DFT results

With r2SCAN, we obtain for a Si dangling bond (backed by two O and one Si) near the interface of SiO2 on Si(111) (1.4 Å into the amorphous SiO2 from interface 1, total charge 0, reaction: Si• + NH3 → Si-NH2 + H) (remark: one path at one site in one model; the bonds that change differ from those named; the released atom ends up bonded, not free; only one step of a longer route, starting from an intermediate; not checked against measurements) a saddle-point energy relative to the neutral dangling bond and NH3 at infinite separation of -0.54 eV.
Calculations on a gallium dangling bond back-bonded to three nitrogen atoms near the interface of SiO2 on polar Al0.25Ga0.75N faces (0.6 Å into the Al0.25Ga0.75N from interface 1, the metal face, (0001), of Al0.25Ga0.75N against SiO2, total charge 0, reaction: among the atoms of Ga• + NH3, a step that breaks N-H and forms Ga-H) with HSE06 (remark: one path at one site in one model; a more direct path may be much lower; not checked against measurements) yield a saddle-point energy relative to the neutral dangling bond and NH3 at infinite separation of 0.48 eV.